According to r2SCAN, gallium orthotantalate (space group C2/m, #12) has a total magnetic moment per atom of 0.00 μB per atom.

At the r2SCAN level, tetragonal dicopper sulfide shows a total magnetic moment per atom of 0.00 μB per atom.

According to r2SCAN, ZrCuCd2 (space group I4/mmm, #139) has a total magnetic moment per atom of 0.00 μB per atom.

According to r2SCAN, TiTaTc2 (space group Fm-3m, #225) has a total magnetic moment per atom of 0.00 μB per atom.

According to r²SCAN+U, lammerite (copper(II) orthoarsenate) has a total magnetic moment per atom of 0.00 μB per atom.

According to r2SCAN, zinc diselenide (space group P-42_1m, #113) has a total magnetic moment per atom of 0.00 μB per atom.

At the HSE06 level, wurtzite ZnTe (space group P63mc) shows a total magnetic moment per atom of 0.00 μB per atom.

According to HSE06, CaMg3GeN4 (space group I4_1/a, #88) has a total magnetic moment per atom of 0.00 μB per atom.

According to r2SCAN, MgHgF4 (space group P2_1/c, #14) has a total magnetic moment per atom of 0.00 μB per atom.

At the r²SCAN+rVV10 level, PbYCuS3 (space group Pnma, #62) shows a total magnetic moment per atom of 0.00 μB per atom.

According to r2SCAN, Sr2Pd6As5 (space group I4/mmm) has a total magnetic moment per atom of 0.00 μB per atom.

According to r2SCAN, Sr2ZnTeO6 (space group C2/m, #12) has a total magnetic moment per atom of 0.00 μB per atom.

According to HSE06, Ga2SiTe (space group P-4m2, #115) has a total magnetic moment per atom of 0.00 μB per atom.

At the r²SCAN+rVV10 level, Ba2Cd2Bi3 (space group C2/m) shows a total magnetic moment per atom of 0.00 μB per atom.

At the r²SCAN+rVV10 level, Bi3InS6 (space group R3m, #160) shows a total magnetic moment per atom of 0.00 μB per atom.

At the r²SCAN+rVV10 level, Ba2InO3Cl (space group P4/nmm, #129) shows a total magnetic moment per atom of 0.00 μB per atom.

At the r²SCAN+rVV10 level, Al4Sb3P (space group I-42m, #121) shows a total magnetic moment per atom of 0.00 μB per atom.

According to r2SCAN, Ni2TiAl (space group Fm-3m) has a total magnetic moment per atom of 0.00 μB per atom.

At the HSE06 level, V2O5 (space group Pmmn) shows a total magnetic moment per atom of 0.00 μB per atom.

At the HSE06+D3 level, ZnBeTe2 (space group P-4m2, #115) shows a total magnetic moment per atom of 0.00 μB per atom.

At the r2SCAN level, Pb2In3Br7 (space group Cmc21) shows a total magnetic moment per atom of 0.00 μB per atom.

At the r2SCAN level, VWMnCo9 (space group R3m, #160) shows a total magnetic moment per atom of 1.09 μB per atom.

At the r2SCAN level, Cu6ZnAl3 (space group P3m1) shows a total magnetic moment per atom of 0.00 μB per atom.

According to r2SCAN, Ti5Tl (space group R32, #155) has a total magnetic moment per atom of 0.00 μB per atom.